Calculated properties

formula  space group  functional  remark  energy of mixing from Pt2BiSn and Au2BiSn in the P-6m2 structure [meV/atom]
Sn₂Bi₂Au₃Pt  No. 156  GGA-PBE  doubtful: the cell and its end members may not have kept one structure  -1.533